| crystal | system | functional | remark | solution energy of Mg taking up rock-salt MgO and giving off monoclinic ZrO₂ [eV per Mg] | change in E_vac(dopant side) − E_vac(far side) due to doping [eV] |
|---|---|---|---|---|---|
| unsupported 6-cation-layer (100) slab cleaved from ferroelectric o-ZrO₂ (Pca21) | polar c axis, 1×2 surface cell (51 Å²), unpassivated, 1 Mg_Zr + 1 V_O per cell, Mg in the subsurface (second) cation layer | r2SCAN on r2SCAN+rVV10 geometries | not checked against measurements | 0.900 | 0.19 |